Computed values

| Compound | Space group | System | Theory | Remark | Result |
|---|---|---|---|---|---|
| Hf2V2C3N | C2/m | - | DFT (r2SCAN) | - | lattice constant a 5.442 Å; lattice constant b 3.138 Å; lattice constant c 10.03 Å; density 10.04 g/cm³; mean distance to the nearest neighbour 2.170 Å; mean distance from Hf to its 6 nearest neighbours 2.244 Å |
| Mg2LaZn2Sn2 | - | (11-20) film, about 9 Å thick (on the ordered crystal's own axes), with Li for the outermost Mg | hybrid DFT (HSE06) | - | work function 3.72 eV |
| Zn2Si33C35 | P1 | middle pair | optPBE-vdW | doubtful: the moment doesn't fit the electron count, so bands are partly filled on this k-mesh | net spin moment of the cell 1.28 μB; largest spin moment on one atom 0.171 μB |
| epsilon-indium monoselenide | - | substitutional Al impurity at the Se site (Al_Se) (site 1 of 2), substituted fraction x = 1/16 | HSE06+D3(BJ) | doubtful: the moment doesn't fit the electron count, so bands are partly filled on this k-mesh | theoretical gap between filled and empty levels 0.000 eV; net spin moment of the cell 1.5 μB; largest spin moment on one atom 0.131 μB |